DFT results

[PBE] MnIr2NiAl4 (space group Cmmm), at the lattice parameters of MnCo2NiAl4: net moment = 0.11 μB per atom
[r²SCAN] 4H-silicon carbide, initial symmetry P63mc, configuration 1: static permittivity = 10.0 [expt.: static permittivity 10 (4H)]
[MACE-MPA-0 (machine-learned potential)] FePt6Si (space group P4/mmm): shear modulus (Hill average) = 73.47 GPa, Young's modulus (Hill average) = 200.2 GPa
[PBEsol] C (carbon) (space group Fd-3m), under an applied pressure of 2 GPa: mean electron mass = 0.39 electron masses [expt.: C (diamond, Fd-3m) at ambient pressure: electron mass 0.386 m_e (single crystal, conductivity, time-resolved cyclotron resonance)]